Calculated properties

1. thermal ABC-type ALD of CoSi2 (A = Co2(CO)8, B = SiH4, C = H2) on Si-terminated CoSi2(111), doses: 10 Pa for 2 s then 100 Pa for 10 s then 100 Pa for 10 s, with 5 s purges: a mean-field microkinetic model on optB88-vdW//rev-vdW-DF2 (worse than guessing on published processes) (remark: this model missed its lab check; growth from the precursor alone may be false; the model has no sink for the precursor's carbon, so any that stays limits growth; self-limited growth, with solid SiC favoured) net Co growth per cycle at 300 °C 5.1 atoms/nm², net Si growth per cycle at 300 °C 10 atoms/nm²
2. Co growth on Co(0001) by thermal ALD, half-cycle A: Co(CH2CHCH2)(CO)3, half-cycle B: CH3CH(CH3)OH, doses: 10 Pa for 2 s then 100 Pa for 10 s, with 5 s purges: a mean-field microkinetic model on optB88-vdW//rev-vdW-DF2 (worse than guessing on published processes) (remark: this model missed its lab check; the model has no sink for the precursor's carbon, so any that stays limits growth; saturation is unsure, as dense layers rebuild the surface; no growth of Co, with solid C favoured; that may be false, as this functional puts deposition too far uphill) net Co growth per cycle at 100 °C 0.00 atoms/nm², net Co growth per cycle at 200 °C 0.00 atoms/nm², net Co growth per cycle at 300 °C 0.00 atoms/nm², net Co growth per cycle at 400 °C 0.00 atoms/nm²